DFT results

Al3Sc [Pm-3m] (L12 structure, in tension along [100], other stresses relaxed) was studied in DFT (r2SCAN), where its distance between the Al-Al neighbours that the load stretches most (at 12.5% tensile strain) equals 3.050 Å. Within DFT (r2SCAN), Al [Fm-3m, #225] (compressive loading in the [111] direction, uniaxial stress state) is found to have a distance between the Al-Al neighbours that the load stretches most (at 0% compressive strain) of 2.820 Å, a distance between the Al-Al neighbours that the load stretches most (at 0.8% compressive strain) of 2.827 Å, a distance between the Al-Al neighbours that the load stretches most (at 2% compressive strain) of 2.837 Å, a distance between the Al-Al neighbours that the load stretches most (at 4% compressive strain) of 2.857 Å, a distance between the Al-Al neighbours that the load stretches most (at 6% compressive strain) of 2.881 Å and a distance between the Al-Al neighbours that the load stretches most (at 8% compressive strain) of 2.906 Å. Al2Pt [Fm-3m, #225] (CaF2-type, under pure shear stress on (001) along [100]) was studied in DFT (r2SCAN) (remark: past the first instability in r2SCAN), where its distance between the Al-Al neighbours that the load stretches most (at 9.6% shear strain) equals 3.227 Å, its distance between the Al-Al neighbours that the load stretches most (at 10.5% shear strain) equals 3.269 Å and its distance between the Al-Al neighbours that the load stretches most (at 14% shear strain) equals 3.481 Å. Within DFT (r2SCAN), AuAl2 [Fm-3m] (fluorite-type structure, in shear on (001) along [100], other stresses relaxed) (remark: the structure may change to another form before the highest stress) is found to have a distance between the Al-Al neighbours that the load stretches most (at 26.2% shear strain) of 3.891 Å and a distance between the Al-Al neighbours that the load stretches most (at 28% shear strain) of 3.923 Å.